First-principles data

We ran LAK on r2SCAN geometries on β-Ga2O3 (C2/m) with substitutional Mn_Ga at a concentration of 1.6×10²¹ cm⁻³ (4.17% of Ga sites) (periodic array of neutral dopants, site beside 6 O, at the undoped r2SCAN lattice, site symmetry m, no spin-orbit coupling) (remark: not checked against measurements; another form is close in energy, and other methods may prefer it) and found that its mean energy of the third-lowest minority-spin Mn d level in the conduction band (above the valence band edge) is 6.01 eV, its bottom of the third-lowest minority-spin Mn d level in the conduction band (above the valence band edge) is 5.68 eV, its top of the third-lowest minority-spin Mn d level in the conduction band (above the valence band edge) is 6.35 eV, its filling of the third-lowest minority-spin Mn d level in the conduction band is 0.0 % and its share on Mn of the third-lowest minority-spin Mn d level in the conduction band is 59 %.